Simulation summary

Q: What does HSE06 with spin-orbit coupling, on the junction's k-mesh give for CdCuGaS3 (space group Cm, monoclinic)?
A: The computed SOC-included band gap of the junction's host crystal is 1.46 eV.